With r²SCAN, we obtain for a (100)-oriented V2HfP surface [Cmcm] (6.7-Å-thick slab) a vacuum work function of 3.6 eV. Calculations on the (101) surface of Sc2PdCu2 [P4/mbm] (12.3 Å film) with HSEsol yield a vacuum work function of 3.2 eV. Calculations on a (11-20)-oriented CuGeAsSe surface [R3m] (5.9-Å-thick slab) with BEEF-vdW yield a vacuum work function of 5.3 eV. With rVV10, we obtain for a sheet of ScSe5 [Cmcm] (1 layer) (remark: doubtful) a vacuum work function of 5.7 eV. With rev-vdW-DF2, we obtain for a (100)-oriented NbAs2 surface [C2/m] (12.2-Å-thick slab) a vacuum work function of 5.0 eV. Calculations on a (10-10)-oriented RhMg2Si surface [P63/mmc] (7.2-Å-thick slab) with r²SCAN yield a vacuum work function of 3.7 eV. Calculations on the (100) surface of Co3B [Pnma] (12.7 Å film) with GGA-PBEsol yield a vacuum work function of 4.8 eV. With GGA-PBEsol, we obtain for the (11-20) surface of YbPt2B [P6222] (8.9 Å film) a vacuum work function of 4.0 eV. Calculations on a (100)-oriented In3Ag2 surface [C2/m] (13.5-Å-thick slab) with rev-vdW-DF2 yield a vacuum work function of 4.2 eV. With HSE, we obtain for a (110)-oriented CuCo4Sc5 surface [P4/mmm] (6.5-Å-thick slab) a vacuum work function of 3.7 eV. Calculations on a (100)-oriented Ga2Sc4O surface [I4/mmm] (10.4-Å-thick slab) with DFT-LDA yield a vacuum work function of 3.3 eV. With r²SCAN, we obtain for a (110)-oriented Pt2HfMgSb2 surface [I-42d] (11.1-Å-thick slab) a vacuum work function of 4.2 eV. Calculations on a (100)-oriented Pd2Pt8Rh surface [C2/m] (13.6-Å-thick slab) with WC yield a vacuum work function of 5.1 eV. With r²SCAN, we obtain for a (101)-oriented La4Ca3 surface [I4/mmm] (3.7-Å-thick slab) (remark: doubtful: the cells may differ in a second way, such as a distortion that only some of them made, so their differences needn't come from the stated change) a vacuum work function of 2.9 eV. With r2SCAN+D3(BJ), we obtain for a 2D sheet of SnPdSe3 a vacuum work function of 5.2 eV. Calculations on a (101) slab of Zn3HfMg2 (~12 Å thick ({310} of the parent cubic lattice), outermost Mg replaced by In) with HSE12+SOC yield a vacuum work function of 4.3 eV.